Calculated properties

When Rh3Mn2Sb in P-3m1 (under biaxial strain of -1.5% in the (0001) plane) is calculated with PBEsol, the mean in-plane stress, positive in tension is -5.533 GPa. When Ag2YbLiSb2 in P-3m1 ((0001) biaxial strain, ε_∥ = +3%, ε_⊥ = 0) is calculated with r2SCAN, the mean in-plane stress, positive in tension is 3.827 GPa. We ran r2SCAN on SnNb2O6 in C2/c (+3% biaxial strain in the (001) plane) and found that its mean in-plane stress, positive in tension is 6.202 GPa. When ordered Sn0.1875Ge0.75Si0.0625 in R3m (under biaxial strain of +1.6% in the (0001) plane) is calculated with r2SCAN, the mean in-plane stress, positive in tension is 2.203 GPa. We ran rev-vdW-DF2 on HfS2Br2 in C2/m (under biaxial strain of +3% in the (001) plane) and found that its mean in-plane stress, positive in tension is 2.425 GPa. We ran PBEsol on Al3Cu3Ir2 in P3m1 (under biaxial strain of +0.5% in the (0001) plane) (remark: doubtful) and found that its mean in-plane stress, positive in tension is 1.823 GPa. When HP-clinoenstatite MgSiO3 ((100) biaxial strain, ε_∥ = +2%, ε_⊥ = 0) is calculated with rigid-ion Morse (force field), the mean in-plane stress, positive in tension is 4.774 GPa. When Tl2Te in P-3m1 (under biaxial strain of +4.5% in the (0001) plane) is calculated with PBEsol (remark: doubtful: it relaxed to a cell whose proportions differ from the given one's by over 8%), the mean in-plane stress, positive in tension is 1.445 GPa. We ran PBEsol on DyAgCu4 in F-43m (+2% biaxial strain in the (111) plane) and found that its mean in-plane stress, positive in tension is 3.003 GPa. When YbKBr3 in Pm-3m (under biaxial strain of +1.5% in the (111) plane) is calculated with r2SCAN (remark: 4f levels left out), the mean in-plane stress, positive in tension is 0.497 GPa. When YbCo2Ga2 in I4/mmm (-3% biaxial strain in the (001) plane) is calculated with r2SCAN (remark: doubtful), the mean in-plane stress, positive in tension is -3.412 GPa. When Cu6BiSbSe8 in Amm2 (+3.6% biaxial strain in the (001) plane, other dimensions held) is calculated with r2SCAN, the mean in-plane stress, positive in tension is 3.960 GPa.